Calculated properties

When an interstitial Sr atom in OSG (SiCOH) with two methyl groups per three Si atoms (charge +2, mean over cells) is calculated with DFT-r2SCAN (remark: the glass is a bond-switching model), the Q_Bader(Sr) at the initial minimum of the migration path is 1.74 e, the initial-state total magnetic moment for migration is 0 μ_B, the first-neighbor distance of Sr at the starting point of the migration path is 2.55 Å and the deformation energy of the glass, initial site of the hop is 1.27 eV.